Simulation summary

* SrLaAsS (space group R3m), (11-20) surface, 8.6 Å film: N12-SX calculated minimum direct band gap 1.705 eV
* tetragonal PtPd3Ni4(100) surface (space group I4/mmm, #139), 3.8 Å film: r²SCAN+rVV10 workfunction 4.96 eV
* tetragonal Ti3Sb (space group I4/mcm, #140): r²SCAN+SOC calculated band gap Eg 0.00 eV [observed: Ti3Sb (phase not stated): band gap = 0 eV (a metal, no gap)]
* rhombohedral YHBrI (space group R3m, #160), V_I×, 28-atom cell: r²SCAN+D3(BJ) calculated largest gap near EF 2.002 eV, calculated energy of the lowest unoccupied state relative to the highest occupied state 0.996 eV
* SrPd4Si4, (100) film, about 8 Å thick (on the ordered crystal's own axes), with Pt for the outermost Pd: HSE workfunction 4.40 eV
* PbSn2S3 (space group P-3m1), In substituting for Pb, 1 in 4: GGA-PBEsol length of lattice vector a 4.056 Å, unit-cell edge length c 10.09 Å, ⟨d⟩ from the doped site to its 6 NNs 2.903 Å, relative change in volume per atom -0.991 %
* orthorhombic Ag2CdSiSe2Te2(110) surface (space group Fmm2, #42), 15.1 Å film: DFT-LDA ionisation energy 5.42 eV
* hexagonal Zr2N2Te (space group P6_3/mmc, #194): PET-OMAD-S (machine-learned potential) average volume per atom 16.3 Å^3/atom